First-principles data

rev-vdW-DF2 predicts that the reaction Ni(acac)* → Ni* + acac* on Si-terminated NiSi2(111) (acac: acetylacetonate) (remark: this method missed its lab check; the barrier may be far too high, as the path may not begin at the reactant's lowest pose; an earlier saddle may be higher) has an energy barrier for the surface reaction from the adsorbed initial state of 0.74 eV.
r2SCAN meta-GGA predicts that chlorine at the coincidence interface of copper (111) with silicon-terminated 3C-SiC(111) (solute on an Cu site, 1.2 Å from the interface, 0.72 nm²/solute, 13:9 matched surface cells, rotated 13.9°, SiC strained by -1.4%/-1.4%) (remark: not checked against measurements; an idealized interface, with no sites tried inside the SiC) has an E_seg relative to a substitutional site in bulk Cu (negative if bound) of -1.56 eV.
optB88-vdW//rev-vdW-DF2 predicts that Al(CH3)Cl2 adsorbed on Cu(111) (remark: the same calculation in rev-vdW-DF2 missed its lab check) has an adsorption energy ΔE_ads (exothermic negative) of -1.25 eV and a formation energy relative to Al(s), CH4(g), HCl(g) and H2(g) of -3.03 eV.
PBEsol on r2SCAN+rVV10 geometries gives a free-standing (100) film of 2 cation layers cut from polar orthorhombic (Pca21) Hf0.5Zr0.5O2 (polar axis c, Hf and Zr in alternate planes, with 2 × (O replaced by 2 F) on each face per 26 Å² cell) (remark: not checked against measurements; rough, as the bare film leaves this phase) a ΔE per O → 2 F exchange vs. the bare slab (HF in, H2O out, negative if favorable) of -1.885 eV.
r2SCAN + Landauer transport predicts that the Σ37 (610)[001] symmetric tilt grain boundary in fcc Rh (remark: this method missed its lab check) has an area-normalized resistance of 0.295 fΩ m², a mean electron reflectance of 41.2 % and an area-normalized Landauer conductance of 1.396 ×10¹⁵ S/m².
B3LYP-D4/C-PCM gives the transition state of the first step in aqueous-phase Sc-O cleavage of the Sc2O3 model compound Sc(OH)2(H2O)-OSc(OH)2(H2O) by HF plus H3O⁺ (3 further explicit waters, etchant at 1 mol/L, its parts already together, a path on which the metal first binds the new group; at this point: Sc-F forms) a scandium–oxygen separation along the bond to the leaving group of 2.066 Å, an abs(ν_imag) of 111 cm^-1, a Sc···F distance for the bond being formed of 2.879 Å and a bond angle between the attacking and departing groups of 77 °.
transition-state theory on PBE0-D3(BJ) predicts that the gas-phase reaction Ba(NEt2)2 → BaH(NEt2) + EtN=CHMe (remark: not checked against measurements; the saddle lies below the separated products) has a log10(k∞/s⁻¹) at 200 °C of 1.8, a log10(k∞/s⁻¹) at 300 °C of 4.1 and a log10(k∞/s⁻¹) at 400 °C of 5.5.
ωB97M(2)//PBE0-D3(BJ) gives gaseous WOBr2 (remark: a ground state's spin is unsure) an energy of the broken-symmetry singlet relative to the triplet of 8.5 kJ/mol.
r2SCAN meta-GGA predicts that amorphous W2N with one added B atom (geometry-optimized from the largest cavities, site average) (remark: not checked against measurements; a learned potential made the glass; the glass settled further at some sites) has an insertion energy relative to bulk B of 0.20 eV.
HISS predicts that a single N-for-O substitution in an amorphous oxide with cation composition In:Ga:Zn = 2:1:2 (Fermi level at the conduction band edge, reference states ½N2 and ½O2, oxygen site with original nearest neighbors Zn (1.97 Å) and In (2.04, 2.09 Å)) (remark: a learned potential made the glass; not checked against measurements, and a related check on crystals missed; one site in one model) has a formation energy in charge state +1 of 6.25 eV and a formation energy in charge state -1 of 4.54 eV.
r2SCAN with spin–orbit coupling + Boltzmann transport gives BeTa2 in I4/mcm, No. 140 (remark: the same calculation in r2SCAN missed its lab check; the mean free path is too short for Boltzmann transport to be reliable) an electron mean free path in the a direction at 295 K, as the ρλ product over the electron-phonon resistivity of 3.58 nm, an electron mean free path λ along c at 295 K, from the ρλ product and the phonon-limited resistivity of 3.77 nm, a current-weighted electron mean free path along the a axis at 295 K of 3.94 nm and a λ_e along c (current-weighted, T = 295 K) of 4.03 nm.
r2SCAN meta-GGA gives an ordered substitutional alloy with Al occupying 1/4 of the Ga sites in GaAs in F-43m, No. 216 (Ga3AlAs4 (P-43m), uncharged cell, pure shear stress on (111) along [11-2], other stresses zero) a strain perpendicular to the slip plane at a shear strain of 21% of 0.0 %, a strain perpendicular to the slip plane at a shear strain of 24.5% of -0.1 %, a strain perpendicular to the slip plane at a shear strain of 28% of -0.3 %, a strain perpendicular to the slip plane at a shear strain of 31.5% of -0.6 %, a strain perpendicular to the slip plane at a shear strain of 35% of -0.9 % and a strain perpendicular to the slip plane at a shear strain of 38.5% of -1.4 %.
rev-vdW-DF2//r2SCAN+rVV10 gives the reaction HfCl3* + F* + SiCl4(g) → HfCl4* + SiFCl3(g) at the added Hf atom (originally bonded to 6 F) on HfF4(100) with a single HfF4 unit added (cell area 1.52 nm²) (remark: not checked against measurements; a state may be metastable) a reaction energy of the ligand's uptake of -0.14 eV.
ωB97M-V//ωB97X-D3(BJ) gives MoF2Cl⁺ → F⁺ + MoFCl in the gas phase (remark: not checked against measurements) a dissociation energy D_0 of 13.48 eV.
r2SCAN+rVV10 predicts that the reaction C6H6N* + H2 → aniline + H* at a full inhibitor layer of aniline (bound by aniline + OH* → C6H6N* + H2O; 4.2 per nm²) on Cu2O(100) with 5.6 bridging OH per nm² (a model of copper's native oxide) (1.43 nm² cell) has a zero-point energy correction to the transition-state energy relative to the separated reactants of 0.08 eV.
ωB97M-V//ωB97X-D3(BJ) predicts that the gas-phase reaction HfCp2Cl2 + Si(OH)2(OSiH3)2 → Hf(OSi(OH)(OSiH3)2)Cp2Cl + HCl (second reactant: a molecular model of a geminal silanol; surface modeled: silica) has an Eckart tunneling coefficient of the highest-lying transition state at 100 °C of 1, an Eckart tunneling coefficient of the highest-lying transition state at 200 °C of 1, an Eckart tunneling coefficient of the highest-lying transition state at 300 °C of 1 and an Eckart tunneling coefficient of the highest-lying transition state at 400 °C of 1.
HSE06 on r2SCAN geometries predicts that an In atom (bonded to 4 O; 2.86 Å from the defect) at an O vacancy holding one H (charge -1; as H on metal; the missing O was bonded to 1 In, 1 Ga and 1 Zn; nearest metals Zn at 1.8 Å, In at 1.8 Å, In at 2.8 Å, In at 2.9 Å and Ga at 3.1 Å) in amorphous In-Ga-Zn oxide (In:Ga:Zn = 4:2:3) (remark: such values missed their lab check, which had only other elements; a learned potential made the glass; metals trap two of the electrons, and in HSE06 such forms are almost never as stable as charge +1) has a ¹¹⁵In quadrupolar coupling constant C_Q of 321 MHz.
r2SCAN+rVV10 predicts that a surface O atom (bonded to Si, and to Hf of the adsorbate; 0.3 Å below the adsorbate-free surface's top heavy atom) beside the adsorbed product of the step O-HfCl2(OH)* + H2O → O-HfCl(OH)2* + HCl (earlier: HfCl4 binds at O-H and loses Cl as HCl, then H2O replaces the grafted group's Cl with OH, releasing HCl) on hydroxylated α-cristobalite SiO2(101) (single silanols, 4.9 OH/nm²) (0.61 nm⁻² coverage) (remark: the product may have lower forms) has a bond distance R(O–Si) of 1.61 Å and an O(surface)-Hf(adsorbate) bond distance of 1.93 Å.
ωB97M-V//r2SCAN+rVV10 predicts that the reaction SiMe3(NMe2) → SiMe3* + NMe2* (with further changes of bonds; SiMe3(NMe2) = (dimethylamino)trimethylsilane) on amorphous HfO2 with 6.7 OH per nm² (1.19 nm² cell) (remark: r2SCAN+rVV10 missed its lab check on barriers; one patch of a glass that a learned potential made) has an activation barrier from the adsorbed state of 1.47 eV and a transition-state energy referenced to the reactants at infinite separation of 0.15 eV.
rev-vdW-DF2 gives atomic I adsorbed on Si-terminated C49-TiSi2(021) (axes a < c < b) a minimum bond length from adsorbed-species iodine to surface silicon of 2.54 Å and a minimum bond length from adsorbed-species iodine to surface titanium of 2.94 Å.
ωB97M-V//r2SCAN+rVV10 predicts that TiCl4 adsorbed on amorphous InGaZnO4 with 6.9 OH per nm² (coverage 0.86 per nm², intact) (remark: not checked against measurements; one small patch, and a learned potential made the glass; the surface is metastable, as it has a lower form; a bond of the surface opens) has an adsorbate binding energy E_b (more negative = stronger binding) of -2.41 eV.
HSE06-D3//r2SCAN+rVV10 gives CH3 adsorbed on Si(100)-(2×1), with one Cl on each dimer atom (coverage 0.85 per nm², intact) (remark: not checked against measurements; a bond of the surface opens) an adsorbate binding energy E_b (more negative = stronger binding) of -0.87 eV.
r2SCAN-D4//ωB97X-D3(BJ) predicts that the gas-phase ion-pair formation e⁻ + Hf(tBu)Cl3 → HfCl3⁻ + tBu⁺ + e⁻ (remark: not checked against measurements) has an E_th (thermochemical, 0 K) of 8.41 eV.
RPBE//rev-vdW-DF2 predicts that Ti(CH3)Cl(ads) → Ti(CH3)(ads) + Cl(ads) on Al-terminated Al3Ti(110) (remark: the program warned about an electronic state) has an energy barrier for the surface reaction from the adsorbed initial state of 1.01 eV.
r2SCAN+rVV10 gives the reaction MoOCl4 → MoOCl3* + Cl* at a full inhibitor layer of aniline (bound by aniline → C6H6N* + ½ H2; 4.5 per nm²), less one molecule per cell, on bare TiN(100) slab (supercell area of 1.78 nm²) an atoms-in-molecules (AIM) charge of the reacting Mo atom at the transition state of 1.58 e and an atoms-in-molecules (AIM) charge of the reacting Cl atom at the transition state of -0.62 e.
LAK on r2SCAN geometries gives an O atom (bonded to 1 In, 1 Ga and 1 Zn at 1.84 to 2.10 Å) in amorphous In-Ga-Zn-O (In:Ga:Zn = 3:1:2) (defect-free, melt-quenched sample 4) (remark: such values missed their lab check; a learned potential made the glass) a ¹⁷O quadrupole coupling C_Q (eQV_zz/h) of 5.53 MHz.
ωB97M-V without VV10//ωB97X-D3(BJ) gives gaseous GeCl2(CO) (name: carbonyldichlorogermanium) (remark: not checked against measurements) a static isotropic electronic polarizability α_iso of 11.1 Å3.
transition-state theory on rev-vdW-DF2//r2SCAN+rVV10 gives (1,3-cyclohexadiene)(p-cymene)ruthenium adsorbed on clean Ru(0001) (supercell area of 1.01 nm²) (remark: this method missed its lab check on desorption; crowded by its periodic images; the adsorbed molecule has a nearly broken bond) an Arrhenius E_a for molecular desorption at 250 °C of 2.82 eV, a log10 of the molecular desorption rate constant in s⁻¹ at 150 °C of -14.3, a log10 of the molecular desorption rate constant in s⁻¹ at 250 °C of -7.9, a log10 of the molecular desorption rate constant in s⁻¹ at 350 °C of -3.5 and a log10 of the molecular desorption rate constant in s⁻¹ at 450 °C of -0.4.
rev-vdW-DF2//r2SCAN+rVV10 predicts that the reaction PH3(g) → PH2* + H* (dissociative adsorption) at the two atoms of one dimer (bare Ge and bare Ge) on clean, fully strained Si0.5Ge0.5(001)-2×1, lattice-matched in plane to Si (strain −2.0%) (surface supercell of 2.36 nm²) (remark: not checked against measurements; one random arrangement of the alloy; the adsorbed state is at another site) has an adsorption energy of the reactant before it reacts (negative values mean binding) of -1.15 eV.
HSE06 ΔSCF on r2SCAN+rVV10 geometries gives a C atom (bonded to 3 H and Ga; one of 3 alike) of intact adsorbed GaMe3 on (0001) surface of β-Si3N4 with NH2 and NH coverages of 6.0 and 6.0 nm⁻² (0.67 nm⁻² coverage) (remark: its lab check passed, but had no case like this) a C 1s binding energy (referenced to the vacuum level of the adsorbate-free surface, calibrated to one measured line) of 287.20 eV.
HSE06 on r2SCAN geometries gives an O atom (bonded to 2 In and 2 Zn; 3.76 Å from the defect) at an O vacancy holding two H (charge +2; as one H on metal and a hydroxyl; the missing O was bonded to 1 In, 1 Ga and 2 Zn; nearest metals In at 2.0 Å, Zn at 2.2 Å, Zn at 2.4 Å, Ga at 2.6 Å and Zn at 3.5 Å) in amorphous In-Ga-Zn oxide (In:Ga:Zn = 1:1:2) (remark: such values missed their lab check; a learned potential made the glass; includes a lasting rearrangement of the glass) a ¹⁷O quadrupole coupling C_Q (eQV_zz/h) of 1.99 MHz.
r2SCAN+rVV10//rev-vdW-DF2 gives the reaction SiHCl3(a) → SiHCl2(a) + Cl(a) on RhSi(011) in the MnP structure with Si termination (axes b < a < c) (remark: the same calculation in rev-vdW-DF2 missed its lab check; the path may rise further; only an estimate, as no saddle converged) an energy barrier for the surface reaction from the adsorbed initial state of 0.19 eV and a transition-state energy relative to the gas-phase reactant of -0.36 eV.